Formula; Case; Theory; Remark; O K-edge absorption centroid (528–548 eV, 1 eV broadening, calibrated to the measured ZnO peak, maximum over 15 sites) [eV]; 1-standard-deviation spread in the center of gravity of the O K-edge absorption spectrum over 15 sites [eV]; Mean change in the oxygen K-edge X-ray absorption onset energy of the same atom on introducing the defect (15 sites) [eV]; Shift in the O K-edge onset energy relative to the same atom in the defect-free structure, lowest value among 15 sites [eV]; Shift in the O K-edge onset energy relative to the same atom in the defect-free structure, highest value among 15 sites [eV]; Standard deviation (1σ) of the O K-edge absorption onset shift over 15 sites [eV]
underdense amorphous InGaZnO4 of density 4.75 g/cm³; O atom (of those within 4 Å) whose 1s level changes most at an O vacancy (charge +2); r2SCAN with a full core hole; "such values missed their lab check; a learned potential made the glass; some sites include a lasting rearrangement of the glass"; 538.84; 0.23; -0.12; -1.16; 0.81; 0.52